[HSE06] Ga4PbSb2Te [I-42m]: computed bandgap = 0.21 eV
[the study of a defect (r²SCAN, against HSE06's band edges)] trigonal Y₂ScN₃ [P3̄m1, trigonal], point defect Liᵢ: E_f(defect) at E_F = (E_V + E_C)/2 for the most favorable chemical potentials = 0.72 eV, formation energy of the interstitial with the Fermi level at midgap, referenced to the pure element = 0.72 eV